Zr₆BiSb in Pm3̄, cubic by hybrid DFT (HSE06) -> density of states N(E) averaged over approximately EF ± 0.4 eV 1.063 states/eV per atom
Ti₂GaC MAX phase, vanadium atom occupying a Ga lattice site, 1/8 substitution by optPBE-vdW -> density of states N(E) averaged over approximately EF ± 0.4 eV 0.531 states/eV per atom, spin polarisation of the electronic states near the Fermi level 6.61 %, total magnetization of the cell 2.295 Bohr magnetons, largest single-site spin moment (m_max) 1.479 Bohr magnetons
Sc3CoIn3Ge2 in P31m, Al substituting for Ge, 1 in 6 by r²SCAN+SOC -> density of states N(E) averaged over approximately EF ± 0.4 eV 0.368 states/eV per atom
IrCoSi in P4/nmm, tetragonal, Ag atom occupying an Ir lattice site (Ag_Ir), 1/8 substitution by HLE17 (remark: doubtful: a missing or small moment may come from starting with too little spin, or none) -> density of states N(E) averaged over approximately EF ± 0.4 eV 0.981 states/eV per atom